Computed values

Within r²SCAN, Ni on Sr's site in Aurivillius-phase SrBi2Ta2O9 in Cmc21 (remark: this charge state isn't settled) is found to have a distance from the Ni atom to its nearest neighbour, O (charge +2) of 1.82 Å, a displacement of the Ni atom from the lattice site (charge +2) of 1.16 Å, a distance from the Ni atom to its nearest neighbour, O (charge +1) of 1.91 Å, a displacement of the Ni atom from the lattice site (charge +1) of 1.10 Å, a distance from the Ni atom to its nearest neighbour, O (charge 0) of 1.99 Å and a displacement of the Ni atom from the lattice site (charge 0) of 0.87 Å.
Within r²SCAN, a chlorine interstitial defect (Cl$_\text{i}$) in zinc blende ZnS is found to have a distance from the Cl atom to its nearest neighbour, S (charge +1) of 2.12 Å and a distance from the Cl atom to its nearest neighbour, Zn (charge -1) of 2.34 Å.
Within RPBE//rev-vdW-DF2, the reaction Al(CH3CH(CH2)CH3)3* → Al(CH3CH(CH2)CH3)2* + CH3CH(CH2)CH3* on Al-terminated RuAl(100) precovered with 1.9 tmm per nm² (1.61 nm² cell, tmm: trimethylenemethane) (remark: the reactant is unbound in this method, so this means little) is found to have an activation barrier from the adsorbed reactant of 1.60 eV.
the reaction RuF* → Ru* + F* on Ru/Si-terminated CsCl-type RuSi(110) precovered with 4.1 F per nm² (A = 0.97 nm²) was studied in harmonic transition-state theory on optB88-vdW//rev-vdW-DF2 (remark: the same calculation in rev-vdW-DF2 missed its lab check on clean surfaces' barriers; the surface itself rearranges), where its log10 of the forward rate constant in s⁻¹ (200 °C) equals 3.5, its log10 of the forward rate constant in s⁻¹ (300 °C) equals 5.0, its log10 of the forward rate constant in s⁻¹ (400 °C) equals 6.1 and its log10 of the backward rate constant in s⁻¹ (300 °C, per site at unit coverages) equals 6.0.